Computed values

rev-vdW-DF2 run on BCl2 adsorbed on Rh(100) (remark: some starts fell apart, so it may be short-lived) finished: minimum bond length from adsorbed-species boron to surface rhodium = 2.09 Å, minimum bond length from adsorbed-species chlorine to surface rhodium = 2.47 Å, longest chlorine-boron bond length in the adsorbate = 2.01 Å